compound, space group, functional, result
triclinic C18H12CuN6S4, "P-1, triclinic", r2SCAN+rVV10, "electrons per atom (filled shells, H 1s) 0.6; band centre from the valence band top (filled shells, H 1s) -7.40 eV; electrons per atom (filled shells, S 3p) 4.3; band centre from the valence band top (filled shells, S 3p) -3.15 eV"
tetragonal Au2MnPd5, "I4/mmm, tetragonal", r²SCAN, "electrons per atom (filled shells, Mn 3d) 5.4; band centre from the Fermi level (filled shells, Mn 3d) -3.22 eV; electrons per atom (filled shells, Pd 4d) 9.4; band centre from the Fermi level (filled shells, Pd 4d) -2.36 eV; electrons per atom (filled shells, Au 5d) 9.7; band centre from the Fermi level (filled shells, Au 5d) -4.32 eV"
RbLiTl2Se2, Pmc21, r2SCAN+rVV10, "electrons per atom (filled shells, Rb 4p) 6.0; band centre from the valence band top (filled shells, Rb 4p) -10.66 eV; electrons per atom (filled shells, Tl 6s) 1.7; band centre from the valence band top (filled shells, Tl 6s) -4.55 eV; electrons per atom (filled shells, Tl 6p) 1.2; electrons per atom (filled shells, Se 4p) 4.9"
rhombohedral Cs2F6TlV, "R-3m, rhombohedral", r2SCAN+U, "electrons per atom (filled shells, Cs 5p) 5.9; band centre from the valence band top (filled shells, Cs 5p) -8.06 eV; electrons per atom (filled shells, Tl 6s) 1.9; band centre from the valence band top (filled shells, Tl 6s) -3.73 eV; electrons per atom (filled shells, Tl 6p) 0.4; band centre from the valence band top (filled shells, Tl 6p) -5.86 eV"
orthorhombic CaCuScSeTe2, "Cmcm, orthorhombic", r²SCAN, "electrons per atom (filled shells, Te 5p) 4.9; band centre from the valence band top (filled shells, Te 5p) -2.77 eV; electrons per atom (filled shells, Se 4p) 5.0; band centre from the valence band top (filled shells, Se 4p) -3.69 eV"
orthorhombic C4H3CuI2N2, "P2_12_12_1, orthorhombic", r2SCAN+rVV10, "electrons per atom (filled shells, Cu 3d) 9.8; band centre from the valence band top (filled shells, Cu 3d) -1.53 eV; electrons per atom (filled shells, C 2p) 2.3; band centre from the valence band top (filled shells, C 2p) -6.56 eV; electrons per atom (filled shells, N 2p) 3.2; band centre from the valence band top (filled shells, N 2p) -5.64 eV"
La6CoIn2Ga, R-3, r²SCAN, "electrons per atom (filled shells, La 5d) 2.3; band centre from the Fermi level (filled shells, La 5d) -1.45 eV; electrons per atom (filled shells, La 4f) 0.1; band centre from the Fermi level (filled shells, La 4f) -1.03 eV; electrons per atom (filled shells, Co 3d) 7.7; band centre from the Fermi level (filled shells, Co 3d) -2.21 eV"
shirokshinite (F2KMg2NaO10Si4), -, r²SCAN, "electrons per atom (filled shells, K 3p) 6.0; band centre from the valence band top (filled shells, K 3p) -11.19 eV; electrons per atom (filled shells, Si 3p) 0.9; band centre from the valence band top (filled shells, Si 3p) -4.28 eV; electrons per atom (filled shells, O 2p) 5.2; band centre from the valence band top (filled shells, O 2p) -2.37 eV"
tetragonal CeO4SrV, "I4mm, tetragonal", r2SCAN+U, "electrons per atom (filled shells, Ce 5d) 1.2; band centre from the valence band top (filled shells, Ce 5d) -4.33 eV; electrons per atom (filled shells, Ce 4f) 1.2; band centre from the valence band top (filled shells, Ce 4f) -0.35 eV; electrons per atom (filled shells, V 3d) 3.1; band centre from the valence band top (filled shells, V 3d) -2.74 eV"
rhombohedral GaGeMn2Rh4, "R-3m, rhombohedral", r²SCAN, "electrons per atom (filled shells, Ga 4p) 2.3; band centre from the Fermi level (filled shells, Ga 4p) -4.04 eV; electrons per atom (filled shells, Ge 4s) 1.4; band centre from the Fermi level (filled shells, Ge 4s) -9.96 eV; electrons per atom (filled shells, Ge 4p) 2.8; band centre from the Fermi level (filled shells, Ge 4p) -4.70 eV"
tetragonal RaMn2Cm2O7, "I4/mmm, tetragonal", r2SCAN+U, "electrons per atom (filled shells, Mn 3d) 5.0; band centre from the Fermi level (filled shells, Mn 3d) -4.40 eV; electrons per atom (filled shells, Cm 6d) 1.2; band centre from the Fermi level (filled shells, Cm 6d) -4.32 eV; electrons per atom (filled shells, Cm 5f) 7.1; band centre from the Fermi level (filled shells, Cm 5f) -2.51 eV"
tetragonal FGdSe, "P4/nmm, tetragonal", r²SCAN, "electrons per atom (filled shells, F 2p) 5.6; band centre from the valence band top (filled shells, F 2p) -6.22 eV"
trigonal BiBr6PbRb, "P-31c, trigonal", r2SCAN+rVV10, "electrons per atom (filled shells, Rb 4p) 6.0; band centre from the valence band top (filled shells, Rb 4p) -9.25 eV; electrons per atom (filled shells, Pb 6s) 2.0; band centre from the valence band top (filled shells, Pb 6s) -6.06 eV; electrons per atom (filled shells, Pb 6p) 1.3; electrons per atom (filled shells, Bi 6s) 2.0"
tetragonal CoCuGa2, "P4/mmm, tetragonal", r²SCAN, "electrons per atom (filled shells, Ga 4p) 2.4; band centre from the Fermi level (filled shells, Ga 4p) -4.71 eV"
triclinic C11H11NO6, "P-1, triclinic", r2SCAN+rVV10, "electrons per atom (filled shells, N 2p) 3.6; band centre from the valence band top (filled shells, N 2p) -6.73 eV"
tetragonal CaIrMnP2, "I-4m2, tetragonal", r²SCAN, "electrons per atom (filled shells, Mn 3d) 5.8; band centre from the Fermi level (filled shells, Mn 3d) -2.95 eV; electrons per atom (filled shells, Ir 5d) 8.2; band centre from the Fermi level (filled shells, Ir 5d) -3.76 eV; electrons per atom (filled shells, P 3p) 3.9; band centre from the Fermi level (filled shells, P 3p) -5.23 eV"
LiSrN, P42/mmc, r²SCAN, "electrons per atom (filled shells, N 2p) 4.8; band centre from the valence band top (filled shells, N 2p) -1.02 eV"
CaF2, Fm-3m, r²SCAN, "electrons per atom (filled shells, F 2p) 5.8; band centre from the valence band top (filled shells, F 2p) -1.16 eV"
monoclinic AlMg2Mn3S8, "C2/m, monoclinic", r²SCAN, "electrons per atom (filled shells, Mn 3d) 5.2; band centre from the Fermi level (filled shells, Mn 3d) -3.52 eV; electrons per atom (filled shells, Al 3p) 1.7; electrons per atom (filled shells, S 3p) 5.0; band centre from the Fermi level (filled shells, S 3p) -3.35 eV"
tetragonal GaPtTi2, "P4/mmm, tetragonal", r²SCAN, "electrons per atom (filled shells, Ti 3d) 2.9; band centre from the Fermi level (filled shells, Ti 3d) -1.88 eV; electrons per atom (filled shells, Pt 5d) 8.9; band centre from the Fermi level (filled shells, Pt 5d) -3.98 eV; electrons per atom (filled shells, Ga 4s) 1.2; band centre from the Fermi level (filled shells, Ga 4s) -7.13 eV"
orthorhombic BiHS2, "Pnma, orthorhombic", r2SCAN+rVV10, "electrons per atom (filled shells, Bi 6s) 1.9; band centre from the valence band top (filled shells, Bi 6s) -9.67 eV; electrons per atom (filled shells, Bi 6p) 2.2; electrons per atom (filled shells, H 1s) 0.5; band centre from the valence band top (filled shells, H 1s) -4.96 eV; electrons per atom (filled shells, S 3p) 4.6"
rhombohedral Au4LaPt, "R3m, rhombohedral", r²SCAN, "electrons per atom (filled shells, La 5d) 2.2; band centre from the Fermi level (filled shells, La 5d) -3.71 eV; electrons per atom (filled shells, La 4f) 0.2; band centre from the Fermi level (filled shells, La 4f) -2.86 eV; electrons per atom (filled shells, Pt 5d) 9.1; band centre from the Fermi level (filled shells, Pt 5d) -3.02 eV"
hexagonal B2InNb4S, "P-6m2, hexagonal", r²SCAN, "electrons per atom (filled shells, Nb 4d) 4.1; band centre from the Fermi level (filled shells, Nb 4d) -3.10 eV; electrons per atom (filled shells, In 5s) 1.1; band centre from the Fermi level (filled shells, In 5s) -5.61 eV; electrons per atom (filled shells, In 5p) 2.1; band centre from the Fermi level (filled shells, In 5p) -2.81 eV"
YVN2, P63/mmc, r²SCAN, "electrons per atom (filled shells, Y 4d) 1.6; band centre from the valence band top (filled shells, Y 4d) -4.11 eV; electrons per atom (filled shells, V 3d) 3.4; band centre from the valence band top (filled shells, V 3d) -2.68 eV; electrons per atom (filled shells, N 2p) 4.1; band centre from the valence band top (filled shells, N 2p) -4.32 eV"